Calculated properties

Within PBEsol on HSE06 geometries, a nearest-neighbor Hᵢ–Ta(Hf) pair in HfO₄Zr in Pc, #7 (polar orthorhombic phase, Hf and Zr in alternate (001) planes, charge +1, spin 1/2, about C1 symmetry, nucleus: H with 1 O at 0.98 Å, 1 Zr at 2.42 Å and 1 Hf at 2.44 Å, part of the defect, 2.74 Å from the atom with the most spin) (remark: this charge is never the stable one) is found to have a ¹H isotropic hyperfine coupling constant of 3.95 MHz, a ¹H anisotropic hyperfine constant b (A∥ = a + 2b) of 4.08 MHz and a local spin population from Voronoi analysis of 0.022 electrons.
O on N's site next to interstitial H in h-BN in P63/mmc (at the measured lattice, charge +1, spin 1/2, about Cs symmetry, nucleus: H with 1 B at 1.35 Å, part of the defect and with the most spin) was studied in r²SCAN on HSE06 geometries, where its ¹H isotropic hyperfine coupling constant equals 734 MHz, its ¹H anisotropic hyperfine constant b (A∥ = a + 2b) equals 12.9 MHz and its local spin population from Voronoi analysis equals 0.326 electrons.